Simulation summary

crystal; space group; method; lowest Γ-point phonon frequency excluding acoustic modes (imaginary reported as negative) [cm-1]; relative permittivity εr (electronic contribution, averaged over directions); long-wavelength refractive index n∞ averaged over polarisation directions; linear birefringence (e-ray index minus o-ray index)
CdF6MgTl2; P4/mmm, #123; GAM; 24.05; 2.937; 1.714; -0.006